Within r2SCAN, the Mg13RuRh6Cu21In (0001) surface in R3 (remark: on the Mg6In side of (0001), next to Mg and Ru) is found to have an energy of dissociatively adsorbed CH4 with adjacent fragments, using the r²SCAN functional of -0.20 eV.
A (2 1 1)-oriented surface of strontium zirconium oxide Sr6ZrO8 in Fm-3m was studied in r2SCAN (remark: on (211), C next to Sr, H to O), where its energy of dissociatively adsorbed CH4 with adjacent fragments, using the r²SCAN functional equals -0.51 eV.
A (0 0 1)-oriented surface of lanthanum manganese silicide LaMnSi in P4/nmm was studied in r2SCAN (remark: on (001), nearest to La and Si), where its energy of dissociatively adsorbed CH4 with adjacent fragments, using the r²SCAN functional equals 0.30 eV.
The (130) surface of CaSc2O4 in Cmcm was studied in r2SCAN (remark: on (130), C next to Sc, H to O), where its energy of dissociatively adsorbed CH4 with adjacent fragments, using the r²SCAN functional equals 0.80 eV.
the palladium(II) selenide (1 0 0) surface in P4_2/mbc was studied in r2SCAN (remark: on (100), next to Pd), where its energy of dissociatively adsorbed CH4 with adjacent fragments, using the r²SCAN functional equals 0.91 eV.
Within r2SCAN, the (11-20) surface of ScRhZrRuTe2 in R3m (remark: on (11−20), C next to Ru and Zr, H to Ru and Sc) is found to have an energy of dissociatively adsorbed CH4 with adjacent fragments, using the r²SCAN functional of -0.51 eV.
A (1 3 0)-oriented surface of calcium zirconium oxide Ca6ZrO8 in Cmc2_1 was studied in r2SCAN (remark: on (130), C next to Zr, H to O), where its energy of dissociatively adsorbed CH4 with adjacent fragments, using the r²SCAN functional equals 0.36 eV.
Within r2SCAN, the (010) surface of NiB in Cmcm (remark: on (010), C next to Ni, H to B and Ni) is found to have an energy of dissociatively adsorbed CH4 with adjacent fragments, using the r²SCAN functional of 1.03 eV.
the ZnGa6ON6 (10-10) surface in P6_3 was studied in r2SCAN (remark: on the first side of (10−10), C next to Ga, H to N), where its energy of dissociatively adsorbed CH4 with adjacent fragments, using the r²SCAN functional equals -1.14 eV.
The (021) surface of TaReBe in Cmcm was studied in r2SCAN (remark: on (021), C next to Ta, H to Re and Ta), where its energy of dissociatively adsorbed CH4 with adjacent fragments, using the r²SCAN functional equals -0.74 eV.
A (2 1 0)-oriented surface of scandium nickel phosphide ScNiP in Pnma was studied in r2SCAN (remark: on (210), C next to Ni, H to Ni and Sc), where its energy of dissociatively adsorbed CH4 with adjacent fragments, using the r²SCAN functional equals 0.33 eV.
A (1 3 0)-oriented surface of cadmium scandium oxide CdSc2O4 in Cmcm was studied in r2SCAN (remark: on (130), C next to Cd, H to O), where its energy of dissociatively adsorbed CH4 with adjacent fragments, using the r²SCAN functional equals 0.11 eV.